Simulation summary

| crystal | space group | system | method | remark | result |
|---|---|---|---|---|---|
| amorphous In-Ga-Zn-O (In:Ga:Zn = 2:1:3) | - | O atom (bonded to 2 In and 2 Zn; to 1 In and 2 Zn without the defect; 3.88 Å from the defect) at interstitial H (charge -1; as a hydroxyl; nearest metals Zn at 2.5 Å, Zn at 2.6 Å, In at 2.7 Å, In at 2.9 Å and Zn at 2.9 Å) | HSE06 on r2SCAN geometries | such values missed their lab check; a learned potential made the glass; it may ionize in a larger cell; metals trap two of the electrons, and in HSE06 such forms are almost never as stable as charge +1 | nuclear quadrupole coupling constant C_Q of ¹⁷O -2.34 MHz |
| Si-terminated fluorite NiSi2(111) / C11b WSi2(110) junction | - | from bottom to top, 4:3 cell coincidence, strain no more than 1.6%, close-packed rows aligned | DFT (PBEsol) | the same calculation in r2SCAN missed its lab check; an idealized interface | interfacial work of adhesion between the NiSi2 underlayer and the WSi2 overlayer 2.44 J/m^2 |
| Cu3Au-type Ir3Sc | - | geometry optimized at the r²SCAN level | r2SCAN + Boltzmann transport with a constant mean free path | this method missed its lab check | n_H(295 K) from the magnitude of the mean Hall coefficient 12.3 ×10²² cm⁻³; Hall mobility at 295 K normalized to a 1 nm mean free path 0.810 cm2/V·s |
| WYC2 | Pnma, no. 62 | r²SCAN geometry, b < a < c setting | DFT (PBEsol) | - | ρλ along the a axis at constant λ 33.1 ×10⁻¹⁶ Ω m²; b-axis ρ₀λ figure of merit in the constant-mean-free-path approximation 17.3 ×10⁻¹⁶ Ω m²; (ρ₀λ)_c, constant mean free path 19.1 ×10⁻¹⁶ Ω m²; ρλ product (constant mean free path, from the direction-averaged conductivity) 21.4 ×10⁻¹⁶ Ω m² |
| clean (0001) face of α-phase Al2O3 | - | band of the rock of CH3 bonded to N (mixed with the antisymmetric deformation of CH3 bonded to N; the highest in wavenumber of 3 such; one mode per cell) at the reacting site after the step SiMe3(NMe2) → SiMe3* + NMe2*, lateral cell size 1.4 nm² | r2SCAN+rVV10 | not checked against measurements; the product may have lower forms | out-of-plane IR intensity per cell 21 km/mol |
| diamond (carbon) | - | Re at a substitutional site | HSE06 hybrid DFT | not converged with the cell's size; spin-orbit coupling matters here, and is left out; less sure for a partly filled d or f shell; the host's gap may be too narrow | acceptor level (-/0) above E_v 3.21 eV; acceptor level (-/0) below E_c 2.09 eV |
| non-crystalline InGaZnO4 | - | In atom (neighbours O at 2.06, 2.13, 2.13, 2.24 and 2.33 Å; nearest metal In at 3.22 Å; 2.09 Å from the defect) at an O vacancy (charge +1; the missing O was bonded to 2 In, 1 Ga and 1 Zn; nearest metals In at 1.8 Å, In at 2.1 Å, Ga at 2.1 Å, Zn at 2.7 Å and In at 3.1 Å) | HSE06 on r2SCAN geometries | not checked against measurements; a learned potential made the glass; this method's Ga and In couplings were 30 to 70% too small in two measured radicals; the isotropic part lacks core polarization | isotropic hyperfine parameter a for In-115 1288 MHz; ¹¹⁵In HFCC (smallest-magnitude principal component) 1246 MHz; ¹¹⁵In HFCC (intermediate-magnitude principal component) 1249 MHz; ¹¹⁵In A-tensor principal value (largest by absolute value) 1368 MHz |
| SiHF3/Ir(211) adsorption system | - | - | rev-vdW-DF2 | - | length of the longest F-Si bond within the adsorbed species 1.59 Å; Si–H bond length in the adsorbate 1.47 Å |
| polar orthorhombic (Pca21) HfO2 with Ce on 6.25% of the cation sites | - | (001) film at -3% biaxial strain, one quasi-random Hf30Ce2O64 cell, uniform polarization reversal with the polar and spacer layers swapping roles | r2SCAN+rVV10 | - | volume per cation at the transition state 32.23 Å³; calculated energy gap (at the transition state) 2.70 eV |
| Rh(111) with adsorbed H2 and no other surface species or termination layer | - | molecular adsorption, coverage 1.01 nm⁻² | vdW-DF2 | the same calculation in r2SCAN+rVV10 missed its lab check; partly dissociated, with a bond stretched by over 18%; at best metastable, as a reacted form is lower in r2SCAN+rVV10 | adsorption energy, defined as E(adsorbate/surface) − E(surface) − E(free adsorbate) -0.12 eV |
| YAG (YAG) | - | substitutional W impurity at the Al site, site 16a, first coordination shell 6 × O, average site–O distance 1.92 Å | G₀W₀@r2SCAN + r2SCAN relaxation energies | spin-orbit coupling matters here, and is left out; less sure for a partly filled d or f shell; an unsure finite-size correction; the host's gap may be too narrow; not converged with the cell's size; not checked against measurements | triple donor level (2+/3+) above E_v 2.87 eV |
| Heusler InAu2Y | - | geometry optimized at the r²SCAN level | r2SCAN + SOC | - | G/A (ballistic) across (001) 0.608 ×10¹⁵ S/m²; G/A (ballistic) across (110) 0.608 ×10¹⁵ S/m²; G/A (ballistic) across (111) 0.641 ×10¹⁵ S/m² |
| the reaction CH3CCCCH3* → CH3CCCCH2* + H* on Al/Rh-terminated RhAl(110) | - | - | harmonic transition-state theory on rev-vdW-DF2 | this method missed its lab check on barriers | 200 °C forward rate constant, log10(k/s⁻¹) 6.1; 300 °C forward rate constant, log10(k/s⁻¹) 7.3; 400 °C forward rate constant, log10(k/s⁻¹) 8.1; log10 of the reverse rate coefficient in s⁻¹ per surface site at 300 °C, for unit coverages of the reacting species 5.3 |
| a 4-atom Ru cluster on bare NiAl(110) | - | lowest flat-lying form | r2SCAN+rVV10 | - | shortest Ru-Ru bond length in the cluster 2.38 Å; closest contact with a surface Ni atom 2.41 Å; Bader net charge on the supported cluster (positive = electron-deficient) -2.08 e; Σm_Hirshfeld over the cluster atoms (spin only) 4.8 Bohr magnetons; E_adh (vs. isolated cluster at its as-adsorbed geometry, positive if bound) 10.64 eV |
| gaseous ReH | - | name: rhenium monohydride | B2GP-PLYP-D3(BJ)//ωB97X-D3(BJ) | not checked against measurements; includes a large, rough spin-orbit shift | anion vertical electron detachment energy (VEDE) 0.60 eV |
| the aqueous cleavage of the Si-C bond of Si(OSiH3)3-CH3 (a cluster model of a low-k organosilicate) by water | - | 3 further explicit waters, in pure water, associative path | PBE0-D3(BJ)/SMD//B3LYP-D4 | this method missed its lab check; a structure keeps a stray imaginary mode | ΔG(separated reactants → intermediate adduct) at 25 °C 98.7 kJ mol⁻¹ |
| a-SiO2 (4.1 OH/nm²) | - | Si atom (in C4H10OSi; bonded to O and C, and to 2 O of the surface) of the adsorbed product of the step O-H* + O-Si(nPr)(OMe)2* → (O)2Si(nPr)(OMe)* + MeOH (earlier: Si(nPr)(OMe)3 binds at O-H and loses OMe as MeOH), adsorbed at a surface density of 0.69 × 10¹⁴ per cm² | r2SCAN on r2SCAN+rVV10 geometries | one small patch, and a learned potential made the glass; the surface is metastable, as it has a lower form; the product may have lower forms | atoms-in-molecules (AIM) charge on Si in the ground state 3.09 e; net Bader charge of the core-ionized silicon atom, core-hole charge included 2.91 e; ΔN_Bader of the adsorbate (core-hole state minus ground state, overestimates charge transfer) 0.37 |
| initially bare Ni(110), after adsorbing 5.9 H per nm² | - | 0.68 nm² cell | r2SCAN+rVV10 | its electronic state is in doubt; this method missed its lab check on level shifts | E_vac − E_F 4.42 eV; ΔWF vs. unmodified surface 0.11 eV |
| bare Ru(0001) | - | O atom (in CHO2; bonded to C, and to Ru of the surface) of reacted HCOOH (split into CHO2 (on Ru) and H (on Ru)), coverage 0.99 per nm² | PBEsol ΔSCF on r2SCAN+rVV10 geometries | not checked against measurements; other products may be lower | O 1s core-level shift (CLS) from O bound to C in gas-phase HCOOH after conversion to the vacuum scale by adding the adsorbate-free surface's work function -2.59 eV |
| Si(001)-2×1 with all other surface sites capped by H | - | band of the antisymmetric Ge-H stretch of GeH3 bonded to Ge (4 modes per cell) at the reacting site after the step Ge2H6(g) → GeH3* + GeH3* (at the two atoms of one dimer (bare Ge and bare Ge)), lateral cell size 2.4 nm² | rev-vdW-DF2 | the product may have lower forms | average length of the stretching bonds 1.542 Å |
| reaction Mo((CH3)3CN)2* → Mo((CH3)3CN)* + (CH3)3CN* on Si-terminated hexagonal MoSi2(10-11) | - | - | RPBE//rev-vdW-DF2 | this method puts whole depositions too far uphill | reaction energy E_rxn, non-interacting separate adsorbates -0.45 eV |
| monoclinic gallium(III) oxide | - | substitutional N impurity at the O site next to a Ga vacancy, charge -1, spin 1/2, on the Ga site with 4 O at a mean 1.84 Å and the O site with 3 Ga at a mean 1.87 Å, about C1 symmetry, nucleus: Ga with 5 O at 1.92 to 2.01 Å and 1 N at 2.12 Å, part of the defect, 2.12 Å from the atom with the most spin | r2SCAN on HSE06 geometries | this charge is never the stable one; the isotropic part lacks core polarization; in a test radical the isotropic part was over 25% off the all-electron value | isotropic hf interaction constant a of ⁶⁹Ga -58.1 MHz; dipolar hyperfine coupling T(⁶⁹Ga) (A∥ = A_iso + 2T) -0.59 MHz |
| transition state (TS) of HF(g) + Si(NH2)4(g) → NH3(g) + SiF(NH2)3(g) | - | singlet path; second reactant: a molecular model of an amino group; surface modeled: silicon nitride | ωB97X-D3(BJ) | - | absolute frequency of the imaginary mode 333 cm-1; Hirshfeld charge of the first reactant fragment -0.25 e |
| O_i defect in amorphous Ga-Zn oxide, cation ratio Ga:Zn = 1:5 | - | site that forms a peroxide in charge state 0, with O–Zn bond lengths of 1.93 and 2.08 Å for one O and 1.94 and 1.98 Å for the other, E_F at the CBM, referenced to ½O2 | HSE06 hybrid DFT | a learned potential made the glass; not checked against measurements, and a related check on crystals missed; one site in one model | energy required to form the defect in charge state 0 0.86 eV |
| InP (F-43m) at a substitutional Se doping level of 6.1×10²⁰ cm⁻³ (P-site dopant fraction x = 3.12%) | - | periodically arranged neutral impurities, cell dimensions from r2SCAN+rVV10 for the undoped crystal, no spin-orbit interaction | TASK on r2SCAN geometries | the same calculation in HSE06 missed its lab check | optical band gap widening of the undoped host with the same number of electrons in the rigid-band model 0.810 eV; m*_e,opt of the undoped host in the RBA at matched carrier density 0.282 m_0; unscreened plasmon energy of the undoped host at matched electron density in the rigid-band approximation (RBA) 1.73 eV |
| SiBr3 adsorbed on Si-terminated TaSi2(10-12) | - | - | optB88-vdW//rev-vdW-DF2 | the same calculation in rev-vdW-DF2 missed its lab check | formation energy relative to HBr(g), SiH4(g) and H2(g) -3.50 eV |
| clean TiN(100) vs. a-SiO2 with 4.1 OH/nm² | - | initial uptake of RuO4 after the inhibitor pyridine (100 Pa; a full layer wherever it stays), precursor gas at 10 Pa | transition-state theory on r2SCAN+rVV10 (no better than guessing on published processes) | this method missed its lab check on sticking probabilities; first steps on ideal surfaces, not a film's selectivity; one patch of a glass that a learned potential made; the limits are for a further step that takes 1 s or no time; the slab has a lower form; this approach missed its lab check on selectivity; uptake on TiN(100) may be too high | lower limit of log10(uptake rate on TiN(100) / uptake rate on SiO2) at 150 °C 11.3; lower limit of log10(uptake rate on TiN(100) / uptake rate on SiO2) at 250 °C 10.0; lower limit of log10(uptake rate on TiN(100) / uptake rate on SiO2) at 350 °C 9.1; upper estimate of the log10 relative uptake rate, TiN (100) versus SiO2, at 150 °C 23.4; upper estimate of the log10 relative uptake rate, TiN (100) versus SiO2, at 250 °C 22.0; upper estimate of the log10 relative uptake rate, TiN (100) versus SiO2, at 350 °C 21.1 |
| amorphous In-Ga-Zn oxide (In:Ga:Zn = 1:1:2) | - | Zn atom (bonded to 4 O; 2.91 Å from the defect) at interstitial H (charge -1; as a hydroxyl; nearest metals Zn at 2.3 Å, Zn at 2.5 Å, Zn at 2.6 Å, In at 2.9 Å and Zn at 2.9 Å) | LAK on r2SCAN geometries | such values missed their lab check; a learned potential made the glass; it may ionize in a larger cell; metals trap two of the electrons, and in HSE06 such forms are almost never as stable as charge +1; includes a lasting rearrangement of the glass | ⁶⁷Zn quadrupole coupling constant (C_Q) 19.2 MHz |
| the gas-phase dissociative electron attachment e⁻ + GeH(OH) → Ge(OH) + H⁻ | - | - | ωB97M-V//ωB97X-D3(BJ) | not checked against measurements | thermochemical reaction threshold ΔE(0 K) 2.08 eV |
| gas-phase ligand-exchange reaction Pt(CH2CHCH2)2 + SiH2Cl2 → Pt(CH2CHCH2)Cl + SiH2ClCH2CHCH2 | - | - | ωB97X-D3(BJ) | - | singlet TS entropy with respect to the isolated reactants (step 1 of 2, 298 K, 1 bar) -174.1 J/(mol K); vibrational zero-point term in H(TS) − H(separated reactants) for elementary step 1 of 2 along the singlet route 4.7 kJ mol⁻¹ |
| fluorinated m-ZrO2(-111) with 18.0 F/nm² | - | ligand transfer F* + AlCl3 → Cl* + AlFCl2, which hands Cl to a top Zr atom (originally bonded to 5 F and 3 O), lateral cell area of 1.33 nm² | transition-state theory on r2SCAN+rVV10 | this method missed its lab check on barriers; a higher saddle may lie on the way; the products lie above the transition state; the starting site has a lower form; the surface is metastable, as it has a lower form | log10 of the kinetic constant in s⁻¹ for the adsorbed molecule passing over the barrier at 150 °C 4.1; log10 of the kinetic constant in s⁻¹ for the adsorbed molecule passing over the barrier at 250 °C 5.7; log10 of the kinetic constant in s⁻¹ for the adsorbed molecule passing over the barrier at 350 °C 6.8 |
| bare W(110) | - | MoCl5 adsorbed on a full inhibitor layer of acetylacetone (enol) (bound by Hacac → C5H7O2* + ½ H2; 2.7 per nm²), 1.48 nm² cell | transition-state theory on r2SCAN+rVV10 | not checked against measurements; the inhibitors move aside, over an unknown barrier; with estimated vibrations | activation energy of non-dissociative desorption at 400 °C (Arrhenius) 1.62 eV; log10(A_des / s⁻¹) for molecular desorption at 400 °C 18.7; lg(k_des/s⁻¹), molecular desorption, T = 250 °C 3.0; lg(k_des/s⁻¹), molecular desorption, T = 400 °C 6.5; lg(k_des/s⁻¹), molecular desorption, T = 550 °C 8.7 |